CrB-type BTa(001) surface / DFT (r2SCAN) / vacuum work function 3.6 eV [lab value: BTa (Cmcm): work function 2.9 eV]
Ti4CuN2 [Cmcm], (023) surface / DFT (r2SCAN) / vacuum work function 3.7 eV
Sn3Zr5(0001) surface [No. 193] / r2SCAN+rVV10 / vacuum work function 3.3 eV
ScZr2Si2 [P4/mbm], (100) surface / r2SCAN+rVV10 / vacuum work function 3.6 eV
AlNi2Tb2(112) surface [No. 71], no spin / DFT (r2SCAN) / vacuum work function 3.5 eV
As23Ir8Se(010) surface [No. 6] / DFT (r2SCAN) / vacuum work function 5.2 eV
N2Zr5(301) surface [No. 15] / DFT (r2SCAN) / vacuum work function 3.0 eV
AgCu2SbTe4(102) surface [No. 121] / r2SCAN+rVV10 / vacuum work function 5.2 eV